First-principles data

## film of P4_2/mnm ZnSb2O6(100) on P4_12_12 TeO2(101)
r2SCAN+rVV10 with HSE06 band edges results
VBO (ZnSb2O6 relative to TeO2): -1.82 eV
CBO (ZnSb2O6 relative to TeO2): -3.14 eV

## Fm-3m SrF2(111) on Fm-3m K2PtCl6(111)
r2SCAN+rVV10 with HSE06 band edges results
VBO (SrF2 relative to K2PtCl6): -2.02 eV
CBO (SrF2 relative to K2PtCl6): 4.13 eV

## Pmc21 AlGaN2(100) [wurtzite (11-20)] on R-3 ZnSnF6(01-12)
r2SCAN+rVV10 with HSE06 band edges results
VBO (AlGaN2 relative to ZnSnF6): 2.58 eV
CBO (AlGaN2 relative to ZnSnF6): 0.643 eV

## film of R-3c InF3(10-14) on R-3c Al2O3(11-23)
r2SCAN+rVV10 with HSE06 band edges results
VBO (InF3 relative to Al2O3): -3.27 eV
CBO (InF3 relative to Al2O3): -5.03 eV

## film of Cmme Pb2OClF(010) on P4/nmm SnO(001)
r2SCAN+rVV10 with HSE06 band edges results
VBO (Pb2OClF relative to SnO): -2.52 eV
CBO (Pb2OClF relative to SnO): 0.570 eV

## film of Pnma Sr3SiO(100) on Pnma Sr3GeO(100)
r2SCAN+rVV10 with HSE06 band edges results
VBO (Sr3SiO relative to Sr3GeO): -0.158 eV
CBO (Sr3SiO relative to Sr3GeO): -0.132 eV

## Pm-3m CsCl(100) on Pnma CsPbBr3(010)
r2SCAN+rVV10 with HSE06 band edges results
VBO (CsCl relative to CsPbBr3): -3.11 eV
CBO (CsCl relative to CsPbBr3): 1.82 eV

## film of Pnma YF3(101) on Fd-3m Ge(111)
r2SCAN+rVV10 with HSE06 band edges results
VBO (YF3 relative to Ge): -6.66 eV
CBO (YF3 relative to Ge): 2.98 eV

## film of F-43m BAs(110) on Cmc2_1 Si2N2O(110)
r2SCAN+rVV10 with HSE06 band edges results
VBO (BAs relative to Si2N2O): 2.58 eV
CBO (BAs relative to Si2N2O): -2.32 eV

## film of Fm-3m NaBr(100) on R-3m KDyS2(10-14)
r2SCAN+rVV10 with HSE06 band edges results
remark: 4f levels left out
VBO (NaBr relative to KDyS2): -1.51 eV
CBO (NaBr relative to KDyS2): 0.661 eV

## film of Pnma GdScO3(110) on P2_1 Te2O5(001)
r2SCAN+rVV10 with HSE06 band edges results
remark: 4f levels left out
VBO (GdScO3 relative to Te2O5): 0.448 eV
CBO (GdScO3 relative to Te2O5): 3.40 eV

## film of P4_2/nmc HfO2(100) on Pmc2_1 AlGaN2(100) [wurtzite (11-20)]
r2SCAN+rVV10 with HSE06 band edges results
VBO (HfO2 relative to AlGaN2): -1.89 eV
CBO (HfO2 relative to AlGaN2): 0.0250 eV

## film of Fm-3m NaCl(110) on P3_121 BeF2(01-11), coincidence cell 2
r2SCAN+rVV10 with HSE06 band edges results
VBO (NaCl relative to BeF2): 3.40 eV
CBO (NaCl relative to BeF2): -0.977 eV

## film of Fm-3m CaS(100) on P4mm PbTiO3(100)
r2SCAN+rVV10 with HSE06 band edges results
VBO (CaS relative to PbTiO3): 0.991 eV
CBO (CaS relative to PbTiO3): 1.53 eV

## Pm-3m Mg3NF3(100) on C2/m Ga2O3(100)
r2SCAN+rVV10 with HSE06 band edges results
VBO (Mg3NF3 relative to Ga2O3): 1.53 eV
CBO (Mg3NF3 relative to Ga2O3): 2.85 eV

## I4/mmm Bi2O2Se(112) on F-43m BN(110)
r2SCAN+rVV10 with HSE06 band edges results
VBO (Bi2O2Se relative to BN): 2.74 eV
CBO (Bi2O2Se relative to BN): -2.10 eV

## Fm-3m Li2Se(110) on Fm-3m Li2S(110), fit 3
r2SCAN+rVV10 with HSE06 band edges results
VBO (Li2Se relative to Li2S): 0.762 eV
CBO (Li2Se relative to Li2S): 0.114 eV

## film of Fm-3m BaF2(110) on Pnnm PtO2(010)
r2SCAN+rVV10 with HSE06 band edges results
VBO (BaF2 relative to PtO2): -0.276 eV
CBO (BaF2 relative to PtO2): 6.45 eV

## film of Fm-3m RbCl(100) on Fd-3m Si(111)
r2SCAN+rVV10 with HSE06 band edges results
VBO (RbCl relative to Si): -3.54 eV
CBO (RbCl relative to Si): 1.64 eV

## film of Pca2_1 ZrO2(100) on Fm-3m BaTe(100)
r2SCAN+rVV10 with HSE06 band edges results
VBO (ZrO2 relative to BaTe): -3.02 eV
CBO (ZrO2 relative to BaTe): 0.439 eV

## Pnma SnSe(100) on R-3c Al2O3(01-12), fit 2
r2SCAN+rVV10 with HSE06 band edges results
VBO (SnSe relative to Al2O3): 3.67 eV
CBO (SnSe relative to Al2O3): -3.54 eV

## film of P-3m1 MgBr2(0001) on P6_3/mmc LaSeF(0001)
r2SCAN+rVV10 with HSE06 band edges results
VBO (MgBr2 relative to LaSeF): -3.27 eV
CBO (MgBr2 relative to LaSeF): -0.260 eV

## film of Fm-3m LaN(100) on Fm-3m NdN(100)
r2SCAN+rVV10 with HSE06 band edges results
remark: 4f levels left out
VBO (LaN relative to NdN): 0.0158 eV
CBO (LaN relative to NdN): 0.162 eV

## film of I4/mmm Ca4As2O(001) on I4/mmm Ca4Sb2O(001)
r2SCAN+rVV10 with HSE06 band edges results
VBO (Ca4As2O relative to Ca4Sb2O): -0.742 eV
CBO (Ca4As2O relative to Ca4Sb2O): -0.247 eV

## film of Fm-3m LiI(100) on F-43m TmNiSb(110)
r2SCAN+rVV10 with HSE06 band edges results
remark: 4f levels left out
VBO (LiI relative to TmNiSb): -3.19 eV
CBO (LiI relative to TmNiSb): 1.39 eV

## film of Fm-3m RbF(100) on I4_1/a SrZnF4(001)
r2SCAN+rVV10 with HSE06 band edges results
VBO (RbF relative to SrZnF4): 1.07 eV
CBO (RbF relative to SrZnF4): 1.15 eV

## P-3m1 MgBe2N2(0001) on Fd-3m ZnGa2O4(111)
r2SCAN+rVV10 with HSE06 band edges results
VBO (MgBe2N2 relative to ZnGa2O4): 2.32 eV
CBO (MgBe2N2 relative to ZnGa2O4): 3.33 eV

## film of Fm-3m LiF(100) on Fm-3m BaO(100)
r2SCAN+rVV10 with HSE06 band edges results
VBO (LiF relative to BaO): -4.24 eV
CBO (LiF relative to BaO): 4.38 eV

## film of Fm-3m Xe(110) on R-3m SrCN2(11-20), coincidence cell 2
r2SCAN+rVV10 with HSE06 band edges results
VBO (Xe relative to SrCN2): -3.27 eV
CBO (Xe relative to SrCN2): -0.704 eV

## film of F-43m CdSe(110) on P2_1/c As2Se3(010)
r2SCAN+rVV10 with HSE06 band edges results
VBO (CdSe relative to As2Se3): -0.0807 eV
CBO (CdSe relative to As2Se3): -0.655 eV

## film of Fm-3m KF(100) on Pbam Bi2Al4O9(010)
r2SCAN+rVV10 with HSE06 band edges results
VBO (KF relative to Bi2Al4O9): -1.72 eV
CBO (KF relative to Bi2Al4O9): 2.82 eV

## Pm-3m SrTiO3(110) on P21/c Pb2O3(100)
r2SCAN+rVV10 with HSE06 band edges results
VBO (SrTiO3 relative to Pb2O3): -1.11 eV
CBO (SrTiO3 relative to Pb2O3): 0.238 eV